{"formula": "rhombohedral Al2SnBr6", "sg": "R3, #146", "xc": "r²SCAN+D3(BJ)", "formation energy [eV per atom]": -1.16}
{"formula": "triclinic silver phosphate (Ag3PO4)", "sg": "P-1, #2", "case": "Si_P, 1-in-4 replacement", "xc": "hybrid DFT (HSE06)", "calculated width of the largest electronic gap close to EF [eV]": 1.629, "calculated HOMO-LUMO energy gap ΔEHL [eV]": 0.000}
{"formula": "rock-salt hafnium carbide", "sg": "Fm-3m, #225", "case": "Ru_Hf, 1-in-16 replacement", "xc": "hybrid DFT (HSE06)", "N(E) within ~0.4 eV of EF [states/eV per atom]": 0.244}
{"formula": "orthorhombic La2CuSn6 (010)", "sg": "Amm2, #38", "case": "4.5 Å thick film", "xc": "DFT (PBEsol)", "surface energy σ [J m-2]": 0.85}
{"formula": "tetragonal B3N2As (100)", "sg": "I-4m2, #119", "case": "8.5 Å thick film", "xc": "DFT (PBEsol)", "remark": "doubtful", "E_vac − EF [eV]": 3.97}
{"formula": "hexagonal CrIr2", "sg": "P-62m, #189", "xc": "hybrid DFT (HSE06)", "N(E) within ~0.2 eV of EF [states/eV per atom]": 0.725}
{"formula": "tetragonal CaPt3P (100)", "sg": "I4mm, #107", "case": "8.0 Å thick film", "xc": "HSEsol+SOC", "E_vac − EF [eV]": 3.99}
{"formula": "ScZr2Zn6", "case": "(10-10) film, about 13 Å thick ({11-20} on the underlying hexagonal axes)", "xc": "hybrid DFT (HSE06)", "E_vac − EF [eV]": 4.44}
{"formula": "Pd6Ga8Al", "sg": "R-3", "case": "neutral Pd vacancy, 30-atom cell", "xc": "hybrid DFT (HSE06)", "N(E) within ~0.4 eV of EF [states/eV per atom]": 0.223}
{"formula": "monoclinic IrCo5 (010)", "sg": "Cm, #8", "case": "7.6 Å thick film", "xc": "DFT (r2SCAN)", "remark": "doubtful: it includes the strain energy of another functional's geometry", "surface energy σ [J m-2]": 2.42}
{"formula": "monoclinic Ti2Sn2SSe7", "sg": "Cm, #8", "xc": "HISS", "N(E) within ~0.4 eV of EF [states/eV per atom]": 0.124}
{"formula": "monoclinic WMo3Se6Te2", "sg": "Cm, #8", "case": "Br_Se (site 6 of 6), 1-in-12 replacement", "xc": "rVV10", "ΔE_sub [eV]": 0.85}